DFT results

The reaction SiMe3(NHSiMe3) → C6H18NSi2* + H* (by C-H scission, with the H going to the surface's N; SiMe3(NHSiMe3) = hexamethyldisilazane) on bare TiN(100) surface (1.16 nm² cell) was studied in optB88-vdW//r2SCAN+rVV10 (remark: not checked against measurements), where its E(adsorbed products) − E(separated reactants) equals -0.05 eV.